With HSE06 hybrid DFT, we obtain for BN (boron nitride) (space group #160) a ΔHf of -1.28 eV/atom. Measurements on BN (phase not stated) find a formation enthalpy of -254.4 kJ/mol (298 K).
With DFT (PBEsol), we obtain for LaThB4C2 (space group #166) a modulus of elasticity in shear of 119 GPa and a Young's modulus of 289 GPa.